First-principles data

With HSE, we obtain for W<sub>Mo</sub> in Nb<sub>2</sub>MoSi<sub>2</sub> (P4/mbm) (1/6 substitution) a substitution energy E<sub>sub</sub> of 0.31 eV.
Calculations on Na<sub>Mo</sub> (6-fold site) in β′-molybdenum(VI) oxide (1/8 substitution) with r2SCAN+rVV10 (remark: doubtful: it includes the strain energy of another functional's geometry) yield a substitution energy E<sub>sub</sub> of 11.58 eV.
Calculations on Bi<sub>Te</sub> (site 2 of 2) in LaY<sub>2</sub>In<sub>3</sub>Te<sub>6</sub> (C2/m) (1/18 substitution) with r²SCAN yield a substitution energy E<sub>sub</sub> of 1.70 eV.
Calculations on Br<sub>S</sub> in RbAuZnS<sub>2</sub> (C2/m) (1/12 substitution) with MACE-MPA-0+D3(BJ) (machine-learned potential) yield a substitution energy E<sub>sub</sub> of 0.24 eV.
Calculations on Cu<sub>Zn</sub> in ordered Rb<sub>2</sub>Cd<sub>0.5</sub>Zn<sub>0.5</sub>Sn (C2/m) (1/4 substitution) with DFT-LDA (remark: doubtful: it includes the strain energy of another functional's geometry) yield a substitution energy E<sub>sub</sub> of 0.92 eV.
With PET-OMat-S (machine-learned potential), we obtain for Nb substituting for Sc in MgSc2Si2 (P4/mbm) (1 in 12) a substitution energy E<sub>sub</sub> of 0.84 eV.
Calculations on Fe<sub>Rh</sub> in ZrRhP (Pnma) (1/8 substitution) with GGA-PBEsol yield a substitution energy E<sub>sub</sub> of 0.75 eV.
With MACE-MPA-0+D3(BJ) (machine-learned potential), we obtain for Pb substituting for In in InS (Pnnm) (1 in 16) (remark: doubtful: it relaxed to a cell whose proportions differ from the given one's by over 8%) a substitution energy E<sub>sub</sub> of 0.65 eV.
With GGA-PBEsol, we obtain for Ti<sub>Zr</sub> (next to 2 Nb and 6 Rh) in Zr<sub>6</sub>NbRh<sub>5</sub> (C2/m) (1/12 substitution) a substitution energy E<sub>sub</sub> of 0.08 eV.
Calculations on Re substituting for Y in YB6 (Pm-3m) (1 in 8) with r2SCAN+SOC yield a substitution energy E<sub>sub</sub> of 6.50 eV.
With r2SCAN+rVV10, we obtain for Mn substituting for Ti in β-Al2TiO5 (Cmcm) (1 in 6) a substitution energy E<sub>sub</sub> of 4.31 eV.
Calculations on In<sub>Nb</sub> (site 1 of 2) in NbRh (Pmma) (1/12 substitution) with GGA-PBEsol yield a substitution energy E<sub>sub</sub> of 0.49 eV.
Calculations on Pb<sub>Tl</sub> (6-fold site) in Nb<sub>2</sub>Tl<sub>5</sub>S<sub>4</sub>Cl<sub>9</sub> (Immm) (1/10 substitution) with HSE yield a substitution energy E<sub>sub</sub> of 1.53 eV.
Calculations on Pb<sub>Al</sub> (site 1 of 3) in WAl<sub>5</sub> (P6<sub>3</sub>22) (1/40 substitution) with PET-OMat-S (machine-learned potential) yield a substitution energy E<sub>sub</sub> of 2.61 eV.
With r²SCAN, we obtain for Si<sub>Sn</sub> in L12 Pd<sub>3</sub>Sn (1/8 substitution) a substitution energy E<sub>sub</sub> of 0.65 eV.
With N12, we obtain for N substituting for O (2-fold site) in LiNbO3 (Pm) (1 in 18) (remark: doubtful: it includes the strain energy of another functional's geometry) a substitution energy E<sub>sub</sub> of 5.42 eV.
Calculations on Cd<sub>Ag</sub> in Cs<sub>3</sub>Ag<sub>3</sub>P<sub>2</sub> (R-3m) (1/12 substitution) with HSE (remark: doubtful) yield a substitution energy E<sub>sub</sub> of 0.99 eV.
With r2SCAN+D3(BJ)-ATM, we obtain for Al substituting for Si (next to 4 Nb, 9 Si and 1 Ti) in TiNb2Si6 (C222) (1 in 24) (remark: doubtful: it includes the strain energy of another functional's geometry) a substitution energy E<sub>sub</sub> of 0.35 eV.
With HSE, we obtain for Cd<sub>Mg</sub> (next to 1 Ca and 11 Mg) in CaMg<sub>8</sub> (I4/mmm) (1/24 substitution) a substitution energy E<sub>sub</sub> of -0.29 eV.
With rMS-RPBEl, we obtain for Te<sub>Se</sub> in a sheet of Th<sub>2</sub>S<sub>2</sub>SeH<sub>2</sub> (1/4 substitution) (remark: doubtful: it includes the strain energy of another functional's geometry) a substitution energy E<sub>sub</sub> of 0.85 eV.
With PET-OMat-S (machine-learned potential), we obtain for As substituting for Ir in Cs2KIrBr6 (Fm-3m) (1 in 4) a substitution energy E<sub>sub</sub> of -0.97 eV.
With PET-OMat-S (machine-learned potential), we obtain for Mg<sub>Ir</sub> in D019 WIr<sub>3</sub> (1/18 substitution) a substitution energy E<sub>sub</sub> of 0.88 eV.
Calculations on Br substituting for Te in Zr3Te2 (I4/mmm) (1 in 10) with BEEF-vdW yield a substitution energy E<sub>sub</sub> of -0.01 eV.
With r²SCAN, we obtain for Al substituting for Ga in Ti2GaN (P63/mmc) (1 in 8) a substitution energy E<sub>sub</sub> of 0.18 eV.
With HSE, we obtain for Sb<sub>Bi</sub> in La<sub>3</sub>Sn<sub>4</sub>Bi (I4/mcm) (1/4 substitution) a substitution energy E<sub>sub</sub> of -0.54 eV.
Calculations on Bi<sub>Ca</sub> in CaLa<sub>2</sub>Se<sub>4</sub> (P2/m) (1/4 substitution) with r²SCAN yield a substitution energy E<sub>sub</sub> of 5.11 eV.
Calculations on Zn<sub>Co</sub> (next to 4 Al and 4 Hf) in HfCo<sub>3</sub>Al<sub>2</sub> (P-3m1) (1/18 substitution) with PET-OMat-S (machine-learned potential) yield a substitution energy E<sub>sub</sub> of 1.15 eV.
With PET-OMat-S (machine-learned potential), we obtain for In<sub>Si</sub> in Sc<sub>4</sub>Ga<sub>3</sub>Si (Pmm2) (1/4 substitution) a substitution energy E<sub>sub</sub> of 1.26 eV.
With r2SCAN+SOC, we obtain for Bi substituting for Cd in chalcopyrite CdGeAs2 (I-42d) (1 in 8) (remark: doubtful: it includes the strain energy of another functional's geometry) a substitution energy E<sub>sub</sub> of 2.13 eV.
Calculations on Sc<sub>Zr</sub> in HfZrTiPd<sub>4</sub>As<sub>4</sub> (Pm) (1/4 substitution) with HSE (remark: doubtful: it includes the strain energy of another functional's geometry) yield a substitution energy E<sub>sub</sub> of -0.17 eV.
With GGA-PBEsol, we obtain for P<sub>O</sub> in melilite-type Sr<sub>2</sub>MnGe<sub>2</sub>OS<sub>6</sub> (1/4 substitution) (remark: not the ground state) a substitution energy E<sub>sub</sub> of 4.80 eV.
With r²SCAN, we obtain for Cr<sub>Bi</sub> in Bi<sub>2</sub>Si<sub>3</sub>O<sub>9</sub> (P6<sub>3</sub>/m) (1/4 substitution) (remark: doubtful) a substitution energy E<sub>sub</sub> of -0.52 eV.